| Crystal | Symmetry | Case | Functional | Remark | Result | expt. |
|---|---|---|---|---|---|---|
| BiAs3Se2Te4 | Cm, no. 8 | cell parameters taken from BiSb3Se2Te4 | r2SCAN+rVV10 | doubtful: the cells may differ in a second way, such as a distortion that only some of them made, so their differences needn't come from the stated change | calculated band gap 0.24 eV | - |
| hexagonal LaBr3 | P63/m, no. 176 | -1.2% biaxial strain parallel to (0001) | DFT-PBEsol | - | lowest zone-center optical phonon frequency (negative if imaginary) 73.58 cm^-1; ⟨ε∞⟩ 4.693; directionally averaged long-wavelength refractive index 2.166; signed birefringence (nε − nω) 0.100 | LaBr3 (P63/m): refractive index = 2.05 (Ce-doped) |